Computed values

Task: estimate the PBEsol (partly with r2SCAN force constants) + T-matrix and Boltzmann transport result for sodium on the aluminum site in B3 aluminum phosphide (defects of charge -2 at 1×10²⁰ cm⁻³, 300 K, single-mode relaxation time approximation, no scattering by free electrons or holes) (remark: the same calculation in r2SCAN missed its lab check on dopants that give free carriers; the defect's scattering is probably a little low).
Answer: phonon frequency (below which 50% of the heat is carried) 2.5 THz and phonon mean free path (below which 50% of the heat is carried) 140 nm

Task: estimate the r2SCAN + T-matrix and Boltzmann transport result for copper on the gallium site in zinc-blende gallium arsenide (defects of charge -2 at 1×10²⁰ cm⁻³, 300 K, single-mode relaxation time approximation, no scattering by free electrons or holes) (remark: this method missed its lab check on dopants that give free carriers; the defect's scattering is probably a little low; the change in the bonds probably reaches beyond the atoms calculated).
Answer: phonon frequency (below which 50% of the heat is carried) 1.7 THz and phonon mean free path (below which 50% of the heat is carried) 200 nm

Task: estimate the r2SCAN + T-matrix and Boltzmann transport result for Ca on C's site in 4H-SiC (space group P63mc) (4H polytype, hexagonal (h) C site, charge -1, 1 unpaired electron, Ca relaxed off the site, no free-carrier scattering, 1e20 defects/cm³, 300 K, relaxation-time approximation) (remark: this method missed its lab check on dopants that give free carriers; the defect's scattering is probably a little low; leaves out scattering by the defect's spin or reorientation; rough, as an atom is too loosely held to be harmonic; its structure depends on the supercell's size).
Answer: phonon frequency (below which 50% of the heat is carried) 2.6 THz and phonon mean free path (below which 50% of the heat is carried) 1000 nm

Q: What does HSE06 (partly with r2SCAN force constants) + T-matrix and Boltzmann transport give for germanium on the aluminum site in 2H-aluminum nitride (defects of charge -1 at 1×10²⁰ cm⁻³, 300 K, single-mode relaxation time approximation, no scattering by free electrons or holes) (remark: the same calculation in r2SCAN missed its lab check on dopants that give free carriers; the defect's scattering is probably a little low)?
A: The phonon frequency (below which 50% of the heat is carried) is 5.7 THz and the phonon mean free path (below which 50% of the heat is carried) is 59 nm.

Q: What does HSE06 (partly with r2SCAN force constants) + T-matrix and Boltzmann transport give for magnesium on the boron site in zinc-blende boron phosphide (defects of charge -1 at 1×10²⁰ cm⁻³, 300 K, single-mode relaxation time approximation, no scattering by free electrons or holes) (remark: the same calculation in r2SCAN missed its lab check on dopants that give free carriers)?
A: The phonon frequency (below which 50% of the heat is carried) is 2.9 THz and the phonon mean free path (below which 50% of the heat is carried) is 850 nm.

Task: estimate the PBEsol (partly with r2SCAN force constants) + T-matrix and Boltzmann transport result for interstitial iron in indium gallium zinc oxide (ZnInGaO4) (space group R3m, No. 160) (ordered cell, q = +3, 5 unpaired spins, no phonon-electron scattering, n_def = 1e20 cm⁻³, 300 K, BTE-RTA) (remark: the same calculation in r2SCAN missed its lab check on dopants that give free carriers; the defect's scattering is probably a little low; leaves out scattering by the defect's spin or reorientation; the real, disordered material conducts heat much less well).
Answer: phonon frequency (below which 50% of the heat is carried) 1.2 THz and phonon mean free path (below which 50% of the heat is carried) 390 nm

Task: estimate the r2SCAN + T-matrix and Boltzmann transport result for As on In's site in bixbyite In2O3 (space group Ia-3) (S6-symmetric In site, charge +2, no free-carrier scattering, 1e20 defects/cm³, 300 K, relaxation-time approximation) (remark: this method missed its lab check on dopants that give free carriers; the defect's scattering is probably a little low).
Answer: phonon frequency (below which 50% of the heat is carried) 1.5 THz and phonon mean free path (below which 50% of the heat is carried) 130 nm

Q: What does HSE06 (partly with r2SCAN force constants) + T-matrix and Boltzmann transport give for Al on Si's site in beta-Si3N4 (space group P63/m) (charge -1, no free-carrier scattering, 1e20 defects/cm³, 300 K, relaxation-time approximation) (remark: the same calculation in r2SCAN missed its lab check on dopants that give free carriers; the defect's scattering is probably a little low; this method makes the pure crystal's conductivity far too high)?
A: The phonon frequency (below which 50% of the heat is carried) is 4.3 THz and the phonon mean free path (below which 50% of the heat is carried) is 310 nm.

Task: estimate the HSE06 (partly with r2SCAN force constants) + T-matrix and Boltzmann transport result for oxygen on the arsenic site in cubic boron arsenide (space group F-43m, No. 216) (charge state +1, off-center O, free-carrier scattering neglected, defect concentration 1×10²⁰ cm⁻³, 300 K, RTA) (remark: the same calculation in r2SCAN missed its lab check on dopants that give free carriers; from a small supercell, whose images affect the defect strongly).
Answer: phonon frequency (below which 50% of the heat is carried) 1.8 THz and phonon mean free path (below which 50% of the heat is carried) 800 nm

Task: estimate the PBEsol (partly with r2SCAN force constants) + T-matrix and Boltzmann transport result for mercury on the gallium site in hexagonal gallium nitride (defects of charge -1 at 1×10²⁰ cm⁻³, 300 K, single-mode relaxation time approximation, no scattering by free electrons or holes) (remark: the same calculation in r2SCAN missed its lab check on dopants that give free carriers; the defect's scattering is probably a little low; from a small supercell, whose images affect the defect strongly).
Answer: phonon frequency (below which 50% of the heat is carried) 3.7 THz and phonon mean free path (below which 50% of the heat is carried) 130 nm

Q: What does r2SCAN + T-matrix and Boltzmann transport give for nitrogen at a substitutional site in cubic diamond (carbon) (RTA solution at 300 K, charge-neutral centers with 1 unpaired electron, N_def = 1×10^20 cm^-3) (remark: this method missed its lab check; leaves out scattering by the defect's spin or reorientation)?
A: The phonon frequency (below which 50% of the heat is carried) is 8.1 THz and the phonon mean free path (below which 50% of the heat is carried) is 890 nm.

Task: estimate the r2SCAN + T-matrix and Boltzmann transport result for Ga on Al's site in alpha-Al2O3 (space group R-3c) (neutral, 1e20 defects/cm³, 300 K, relaxation-time approximation) (remark: this method missed its lab check).
Answer: phonon frequency (below which 50% of the heat is carried) 4.5 THz and phonon mean free path (below which 50% of the heat is carried) 50 nm

Task: estimate the r2SCAN + T-matrix and Boltzmann transport result for V_P in zinc-blende gallium phosphide (defects of charge +3 at 1×10²⁰ cm⁻³, 300 K, single-mode relaxation time approximation, no scattering by free electrons or holes) (remark: this method missed its lab check on dopants that give free carriers; the defect's scattering is probably a little low; a lower structure may have been missed; this charge state may not be the stable one).
Answer: phonon frequency (below which 50% of the heat is carried) 1.2 THz and phonon mean free path (below which 50% of the heat is carried) 410 nm

Q: What does PBEsol (partly with r2SCAN force constants) + T-matrix and Boltzmann transport give for interstitial hydrogen in boron nitride (BN) (space group F-43m, No. 216) (defects of charge +1 at 1×10²⁰ cm⁻³, 300 K, single-mode relaxation time approximation, no scattering by free electrons or holes) (remark: the same calculation in r2SCAN missed its lab check on dopants that give free carriers; the defect's scattering is probably a little low; from a small supercell, whose images affect the defect strongly; rough, as an atom is too loosely held to be harmonic)?
A: The phonon frequency (below which 50% of the heat is carried) is 11 THz and the phonon mean free path (below which 50% of the heat is carried) is 120 nm.

Task: estimate the HSE06 (partly with r2SCAN force constants) + T-matrix and Boltzmann transport result for sodium on the magnesium site in periclase (magnesium oxide) (defects of charge -1 at 1×10²⁰ cm⁻³, 300 K, single-mode relaxation time approximation, no scattering by free electrons or holes) (remark: the same calculation in r2SCAN missed its lab check on dopants that give free carriers; the defect's scattering is probably a little low).
Answer: phonon frequency (below which 50% of the heat is carried) 6.2 THz and phonon mean free path (below which 50% of the heat is carried) 41 nm

Task: estimate the PBEsol (partly with r2SCAN force constants) + T-matrix and Boltzmann transport result for P on Ge's site in diamond-cubic Ge (space group Fd-3m) (charge +1, no free-carrier scattering, 1e20 defects/cm³, 300 K, relaxation-time approximation) (remark: the same calculation in r2SCAN missed its lab check on dopants that give free carriers; the host's gap nearly or wholly closes in this functional).
Answer: phonon frequency (below which 50% of the heat is carried) 1.2 THz and phonon mean free path (below which 50% of the heat is carried) 550 nm

Task: estimate the PBEsol (partly with r2SCAN force constants) + T-matrix and Boltzmann transport result for lead on the germanium site in zinc-blende Ge0.5Si0.5 (RTA, T = 300 K, defect concentration 1×10²⁰ cm⁻³, charge state 0, ordered model) (remark: the same calculation in r2SCAN missed its lab check; the real, disordered material conducts heat much less well).
Answer: phonon frequency (below which 50% of the heat is carried) 1.9 THz and phonon mean free path (below which 50% of the heat is carried) 150 nm

Task: estimate the PBEsol (partly with r2SCAN force constants) + T-matrix and Boltzmann transport result for interstitial hydrogen in bromellite (beryllium oxide) (defects of charge +1 at 1×10²⁰ cm⁻³, 300 K, single-mode relaxation time approximation, no scattering by free electrons or holes) (remark: the same calculation in r2SCAN missed its lab check on dopants that give free carriers; the defect's scattering is probably a little low; rough, as an atom is too loosely held to be harmonic).
Answer: phonon frequency (below which 50% of the heat is carried) 9.5 THz and phonon mean free path (below which 50% of the heat is carried) 49 nm